Computed values

With r²SCAN+rVV10, we obtain for polar Pca2₁ ZrO2 containing Nd on 6.25% of cation sites together with compensating O-site vacancies on 1.56% of O sites (in-plane cell vectors of the polar phase's (001) plane scaled by -2% biaxial strain, own orientation of lowest energy, one special quasi-random Zr30Nd2O63 cell) (remark: not checked against measurements) a shortest edge of the pseudocubic cell of 4.982 Å, a middle edge of the pseudocubic cell of 5.189 Å and a longest edge of the pseudocubic cell of 5.316 Å.

Calculations on polar orthorhombic Hf0.5Zr0.5O2 with Ti substituting for 12.5% of the cations (in-plane cell vectors of the polar phase's (111) plane scaled by +2% biaxial strain, own orientation of lowest energy, one special quasi-random Hf14Zr14Ti4O64 cell) with PBEsol (remark: not checked against measurements) yield a shortest edge of the pseudocubic cell of 5.022 Å, a middle edge of the pseudocubic cell of 5.060 Å and a longest edge of the pseudocubic cell of 5.301 Å.